V5Cr3 (P4/mmm), (110) surface, 6.1 Å film by r2SCAN+rVV10 (remark: doubtful: it includes the strain energy of another functional's geometry) => E_surf 3.35 J/m2
monoclinic lanthanum diselenide (LaSe2) (P2_1/c), (001) surface, 16.8 Å film by hybrid DFT (HSE06) => E_surf 0.69 J/m2
Zr2S (P-3m1), (11-20) surface, 7.0 Å film by r2SCAN+SOC => E_surf 1.75 J/m2
tetragonal lanthanum vanadate (LaVO4) (P4/nbm), (100) surface, 5.7 Å film by r2SCAN+rVV10 => E_surf 0.67 J/m2
orthorhombic lithium ozonide (LiO3) (Imm2), (010) surface, 5.0 Å film by PET-OMat-S (machine-learned potential) => E_surf 0.25 J/m2
hexagonal Al5Si (P-62m), (10-10) surface, 8.4 Å film by r2SCAN+rVV10 (remark: doubtful: it includes the strain energy of another functional's geometry) => E_surf 1.21 J/m2
orthorhombic AgBaSi (Immm), (100) surface, 6.7 Å film by PET-OMat-S (machine-learned potential) => E_surf 0.64 J/m2
tetragonal CuYSb2 (P4/nmm), (100) surface, 10.6 Å film by hybrid DFT (HSE06) (remark: doubtful: it includes the strain energy of another functional's geometry) => E_surf 0.87 J/m2
SrNi2Ga2 (P4/nmm), (100) surface, 4.2 Å film by DFT (PBEsol) => E_surf 0.95 J/m2
tetragonal BiSc2O2 (I4/mmm), (101) surface, 10.5 Å film by MS-B86bl (remark: doubtful: it includes the strain energy of another functional's geometry) => E_surf 0.85 J/m2
Ca4Ga2Al (R-3m), (10-11) surface, 13.1 Å film by MACE-MPA-0 (machine-learned potential) => E_surf 0.67 J/m2
trigonal Co2Rh7 (P-31m), (10-10) surface, 7.9 Å film by SevenNet-l3i5 (machine-learned potential) (remark: not the ground state) => E_surf 1.94 J/m2
monoclinic CoLaC (P2_1/c), (010) surface, 9.4 Å film by DFT (r2SCAN) => E_surf 1.31 J/m2
orthorhombic Al2CuAg2 (Imm2), (010) surface, 5.6 Å film by DFT (r2SCAN) => E_surf 1.27 J/m2
orthorhombic RuTaSi (Pnma), (010) surface, 5.8 Å film by r2SCAN+SOC (remark: doubtful: it includes the strain energy of another functional's geometry) => E_surf 2.99 J/m2
monoclinic Mo4W2Ta2Ti (C2/m), (100) surface, 12.8 Å film by BEEF-vdW (remark: doubtful: it includes the strain energy of another functional's geometry) => E_surf 3.24 J/m2